| Crystal | Symmetry | Theory | Result |
|---|---|---|---|
| LaRhPtGa2 | P4/nmm | r2SCAN meta-GGA | mean Bader atomic volume of lanthanum 21.1 Å³; mean Bader atomic volume of rhodium 20.3 Å³; mean Bader atomic volume of platinum 25.7 Å³; mean Bader atomic volume of gallium 14.3 Å³ |
| MnNi4Ga3 | R-3m | r2SCAN meta-GGA | net magnetization 0.57 μB per atom |